MgCoO3 in R-3, (0001) facet, slab thickness = 4.5 Å; DFT (r2SCAN); average distance from each atom to its closest neighbor: 1.862 angstrom; vertical distance between the film's topmost and bottommost nuclei: 3.020 angstrom; minimum nearest-neighbour distance: 1.852 angstrom
K3OBr in P4/mbm, (100) facet, slab thickness = 10.9 Å; hybrid DFT (HSE06); average distance from each atom to its closest neighbor: 2.691 angstrom; vertical distance between the film's topmost and bottommost nuclei: 9.939 angstrom; minimum nearest-neighbour distance: 2.382 angstrom